Computed values

| Crystal | Space group | System | Theory | Work function Φ [eV] |
|---|---|---|---|---|
| TiNbSi4 | C2/m | (100) surface, 20.4 Å film | HSE06 | 4.28 |